First-principles data

* Y2SnGe (Amm2), 3 + 3 superlattice: HSE06 hybrid DFT theoretical band gap Eg 0.00 eV
* LaGaTe₂ (Pmn2₁): TPSS theoretical band gap Eg 1.34 eV
* Ir₄In₃Pb₃ (P2/c), 2 + 2 superlattice: AM05 theoretical band gap Eg 0.00 eV
* LiScS2 (P3m1): r2SCAN meta-GGA theoretical band gap Eg 1.80 eV